Calculated properties

At the r²SCAN level, Cs2AsOF5 (space group I4mm) shows an energy separation between the two highest valence bands of 0.00 eV.

At the r²SCAN level, monoclinic Na<sub>2</sub>Er<sub>2</sub>O(BO<sub>3</sub>)<sub>2</sub> (space group P2<sub>1</sub>/c) shows an energy separation between the two highest valence bands of 0.00 eV.